{"formula": "elementary step CH₂NH* → CHNH* + H* at the Si/Ti-terminated (0001) surface of Ti₅Si₃", "xc": "r2SCAN+rVV10//rev-vdW-DF2", "remark": "not checked against measurements; run without spin, with rev-vdW-DF2's change with spin added; the program warned about an electronic state", "reaction energy (each species adsorbed separately) [eV]": -1.61}
{"formula": "elementary step cyclo[C(CHCH₂)CHCHCHCH]* → cyclo[C(CCH₂)CHCHCHCH]* + H* on the Al/Ir-terminated IrAl(110) surface", "xc": "RPBE//rev-vdW-DF2", "remark": "not checked against measurements", "reaction energy (each species adsorbed separately) [eV]": 0.50}
{"formula": "clean (110) facet of Mo", "case": "reaction SiH3(NiPr2) → C6H16NSi* + H* (by C-H scission; SiH3(NiPr2) = (diisopropylamino)silane), lateral cell area: 1.12 nm²", "xc": "optB88-vdW//r2SCAN+rVV10", "remark": "not checked against measurements", "reaction energy (from the separated reactants to the adsorbed products) [eV]": -2.73}
{"formula": "monoclinic ZrO₂(-111), hydroxylated (4.5 bridging OH per nm²)", "case": "reaction O-[C3H9Si]* + Hf(NMe2)4 → O-Hf(NMe2)3* + [C3H9Si]NMe2 (Hf(NMe2)4 = tetrakis(dimethylamido)hafnium) at a full inhibitor layer of (dimethylamino)trimethylsilane (bound by SiMe3(NMe2) + H* → SiC3H9* + C2H7N; 3.0 per nm²), less one molecule per cell,, lateral cell area: 1.33 nm²", "xc": "rev-vdW-DF2//r2SCAN+rVV10", "remark": "not checked against measurements", "reaction energy (from the separated reactants to the adsorbed products) [eV]": 0.34}
{"formula": "x = 1.5 composition of a-SiOₓ modeled by Si₄₄O₆₆", "case": "reaction Si-O + H2O → Si-OH + H-O of one molecule with one Si-O bond, for one representative 1.6 Å Si–O bond, attacked Si coordinated by 4 O, leaving O by 2 Si, Si–O–Si angle 156°", "xc": "r2SCAN+rVV10", "remark": "this method missed its lab check on reaction energies; the glass is a bond-switching model; the attacked bond doesn't fully break", "reaction energy (from the free gas and the empty glass, negative if favourable) [eV]": 0.35}
{"formula": "the reaction Ru(Me-amd)* → Ru* + Me-amd* on Ru(10-11)", "case": "Me-amd: N,N'-dimethylacetamidinate", "xc": "r2SCAN+rVV10//rev-vdW-DF2", "remark": "this method puts whole depositions too far uphill", "reaction energy (each species adsorbed separately) [eV]": -0.31}
{"formula": "dissociation of adsorbed H₂ into 2 adsorbed H atoms on Hf/N-terminated HfN(100)", "xc": "rev-vdW-DF2", "remark": "not checked against measurements; the program warned about an electronic state", "reaction energy (each species adsorbed separately) [eV]": -0.57}
{"formula": "*SiCl₂I → *SiClI + *Cl on CoSi₂(111) (Si-terminated)", "xc": "rev-vdW-DF2", "remark": "not checked against measurements", "reaction energy (each species adsorbed separately) [eV]": 0.03}